Computed values

formula	symmetry	case	experiment	functional	remark	γ_surf [J/m2]
alpha-GeTe	R3m	(11-20) surface, 10.4 Å film	-	SevenNet-l3i5 (machine-learned potential)	-	0.37
Cd5S2Se2Te	I-4m2	(1 0 0) surface plane, 8.6 Å thick film	-	PBE+D3	doubtful: it includes the strain energy of another functional's geometry	0.44
ordered In0.8Ga0.2P	Imm2	(1 0 0) surface plane, 8.2 Å thick film	-	GGA-PBEsol	-	0.69
CuPt-ordered InAs0.5Sb0.5	R3m	(11-20) surface plane, 6.7 Å thick film	-	SevenNet-0 (machine-learned potential)	-	0.34
SnS2	I-42d	(1 1 0) surface plane, 9.7 Å thick film	-	PET-MAD-S 1.6 (machine-learned potential)	-	0.61
α-Zr	P6_3/mmc	(0001) surface plane, 12.9 Å thick film	Zr (α (hcp), P63/mmc): mean surface energy 1.9 J/m²	PET-OMat-S (machine-learned potential)	-	1.82
EuGe2-type SrGe2	-	(11-20) surface plane, 8.2 Å thick film	-	RPBE+D3	doubtful: it includes the strain energy of another functional's geometry	0.70
ordered Sr0.5Ca0.5H2	Pmn2_1	(1 0 0) surface plane, 3.7 Å thick film	-	optB88-vdW	doubtful: it includes the strain energy of another functional's geometry	0.64
Ni2RuSi6	I4/mmm	(1 0 0) surface plane, 5.8 Å thick film	-	PET-OMat-S (machine-learned potential)	-	1.33
Nb6AsP5	Imm2	(0 1 0) surface plane, 15.1 Å thick film	-	GGA-PBEsol	-	3.08
α-quartz SiO2	P3221	(0001) surface, 5.5 Å film	SiO2 (quartz, P3121): mean surface energy 0.78 J/m² (powder)	rigid-ion Morse (force field)	-	2.65
PbTaSe2	P-6m2	(11-20) surface plane, 6.8 Å thick film	-	r2SCAN+rVV10	doubtful: it includes the strain energy of another functional's geometry	1.03
CoFe	Cmmm	(010) surface, 4.0 Å film	-	GGA-PBE	doubtful: it includes the strain energy of another functional's geometry	2.91
WTaN2	Pmn2_1	(1 0 0) surface plane, 9.2 Å thick film	-	GGA-PBE	doubtful: it includes the strain energy of another functional's geometry	1.27
TlInS2-II	R-3m	(11-20) surface, 7.7 Å film	-	GGA-PBEsol	-	0.36
VAlO4	I-4m2	(1 0 0) surface plane, 3.7 Å thick film	-	PBEsol+U	doubtful: it includes the strain energy of another functional's geometry	0.46